DFT results

Within r²SCAN, 119Sn Mössbauer spectroscopy of AgInSn (space group #8) is found to have a site-averaged isomer shift δ_IS (CaSnO3 or SnO2 reference) of 2.57 mm/s.
The 119Sn Mössbauer spectrum of La2Ir4AuSn3 (space group P-4m2) was studied in r²SCAN, where its site-averaged isomer shift δ_IS (CaSnO3 or SnO2 reference) equals 1.57 mm/s.
Within r2SCAN+rVV10, the 119Sn Mössbauer spectrum of Sn2W3Cl14 (space group P1) is found to have a site-averaged isomer shift δ_IS (CaSnO3 or SnO2 reference) of 3.78 mm/s.
Within r²SCAN, 119Sn Mössbauer spectroscopy of La2Ni4Sn3Sb (space group #115) is found to have a site-averaged isomer shift δ_IS (CaSnO3 or SnO2 reference) of 1.74 mm/s.